When cobalt at the iron position (CoFe) in arsenopyrite-type FeAsSe is calculated with the study of a defect (r2SCAN, against HSE06's band edges), the defect formation energy at mid-gap under the most favorable growth conditions is 0.33 eV.

We ran the study of a defect (r2SCAN+rVV10, against HSE06's band edges, with one trapped carrier's self-interaction removed) on Na on Mg's site in Mg4Te3S [Pmm2] and found that its defect formation energy at mid-gap under the most favorable growth conditions is 0.29 eV.

When bismuth at the germanium position (BiGe) in monoclinic Ag2HgGeTe2S2 [#5] is calculated with the study of a defect (r2SCAN+rVV10, against HSE06's band edges), the defect formation energy at mid-gap under the most favorable growth conditions is 1.10 eV.

We ran the study of a defect (r2SCAN+rVV10, against HSE06's band edges) on bismuth at the selenium position (BiSe) in rhombohedral Mg4Se3S [#160] and found that its defect formation energy at mid-gap under the most favorable growth conditions is 1.75 eV.

We ran the study of a defect (r2SCAN+rVV10, against HSE06's band edges) on interstitial Cu in AgCu3In4Te8 [P1] and found that its defect formation energy at mid-gap under the most favorable growth conditions is 1.09 eV and its ΔEf of the interstitial (EF at mid-gap, μ of the pure element) is 1.06 eV.

When vanadium at the silicon position in tetragonal Be2SnSiAs4 [#82] is calculated with the study of a defect (r2SCAN, against HSE06's band edges), the defect formation energy at mid-gap under the most favorable growth conditions is 1.02 eV and the formation energy of the defect on its preferred site (Fermi level at midgap, most favourable chemical potentials) is 1.02 eV.

We ran the study of a defect (r2SCAN, against HSE06's band edges) on Co on Sn's site in ZnIn2SnO6 [R3] and found that its defect formation energy at mid-gap under the most favorable growth conditions is 1.46 eV.

When a hydrogen interstitial (H_i) in alpha-gallium telluride is calculated with the study of a defect (r2SCAN+rVV10, against HSE06's band edges), the defect formation energy at mid-gap under the most favorable growth conditions is 1.67 eV.